Simulation summary

Within r2SCAN meta-GGA, Sr2SbO2Se2 (C2/m) is found to have an electrons per atom (filled shells, Sb 5s) of 1.5, a band centre from the Fermi level (filled shells, Sb 5s) of -8.40 eV, an electrons per atom (filled shells, Sb 5p) of 1.7, a band centre from the Fermi level (filled shells, Sb 5p) of -4.98 eV, an electrons per atom (filled shells, O 2p) of 5.2 and a band centre from the Fermi level (filled shells, O 2p) of -3.41 eV.
Within r2SCAN+U+rVV10, Tl2NiCl8 (C2/m) is found to have an electrons per atom (filled shells, Tl 6s) of 1.0, a band centre from the valence band top (filled shells, Tl 6s) of -5.72 eV, an electrons per atom (filled shells, Tl 6p) of 1.3, an electrons per atom (filled shells, Ni 3d) of 8.3, a band centre from the valence band top (filled shells, Ni 3d) of -2.78 eV and an electrons per atom (filled shells, Cl 3p) of 5.4.